- TaW2B2 (space group P4/mbm): r2SCAN meta-GGA calculated density 16.02 g cm⁻³, decomposition energy (negative if stable) 126 meV atom⁻¹, atomization energy per atom 7.65 eV per atom, D(EF) 0.45 per eV per atom
- GeS2 (space group P3221), (10-10) surface: r2SCAN+rVV10 (remark: may be polar) surface energy σ 0.40 J m-2
- Ti2TaAl2C2 (space group R-3m): r2SCAN meta-GGA total magnetic moment per atom 0.00 μ_B/atom
- Pt2BiSb (space group P-6m2): rev-vdW-DF2 calculated density 13.45 g cm⁻³, decomposition energy (negative if stable) 18 meV atom⁻¹, D(EF) 0.50 per eV per atom